With DFT-r2SCAN, we obtain for Cs2Zr(IO3)6 in No. 148 an average Cs Bader charge of 0.91 e, an average Zr Bader charge of 2.76 e, an average I Bader charge of 2.71 e and an average O Bader charge of -1.16 e. Calculations on Ta2NbPd8 in No. 12 with DFT-r2SCAN yield an average Ta Bader charge of 1.55 e, an average Nb Bader charge of 1.47 e and an average Pd Bader charge of -0.57 e. Calculations on BaRhAl2 in No. 63 with DFT-r2SCAN yield an average Ba Bader charge of 1.15 e, an average Rh Bader charge of -3.37 e and an average Al Bader charge of 1.11 e. With DFT-r2SCAN, we obtain for Ta4Ni2N in No. 227 an average Ta Bader charge of 0.93 e, an average Ni Bader charge of -0.91 e and an average N Bader charge of -1.90 e. With DFT-r2SCAN, we obtain for Zr4SbAs2P in P-6m2 an average Zr Bader charge of 1.61 e, an average Sb Bader charge of -1.31 e, an average As Bader charge of -1.75 e and an average P Bader charge of -1.63 e. With DFT-r2SCAN, we obtain for Sc2ZnS in No. 63 an average Sc Bader charge of 1.54 e, an average Zn Bader charge of -1.47 e and an average S Bader charge of -1.62 e. Calculations on Cr7(PO4)6 in No. 2 with r²SCAN+U yield an average Cr Bader charge of 1.80 e, an average P Bader charge of 3.89 e and an average O Bader charge of -1.50 e. With DFT-r2SCAN, we obtain for Y4W2Si3C3 in No. 15 an average Y Bader charge of 1.66 e, an average W Bader charge of 1.01 e, an average Si Bader charge of -1.02 e and an average C Bader charge of -1.86 e. Calculations on Sr2CrNpO6 in No. 2 with r²SCAN+U yield an average Sr Bader charge of 1.62 e, an average Cr Bader charge of 1.89 e, an average Np Bader charge of 2.61 e and an average O Bader charge of -1.29 e. With r²SCAN+rVV10, we obtain for KBr2Cl6 in No. 15 an average K Bader charge of 0.87 e, an average Br Bader charge of 0.32 e and an average Cl Bader charge of -0.25 e. With DFT-r2SCAN, we obtain for Pd2Au3Bi4 in No. 12 an average Pd Bader charge of -0.32 e, an average Au Bader charge of -0.41 e and an average Bi Bader charge of 0.47 e. Calculations on Ho2Fe2O7 in No. 227 with r²SCAN+U yield an average Ho Bader charge of 2.22 e, an average Fe Bader charge of 2.00 e and an average O Bader charge of -1.21 e.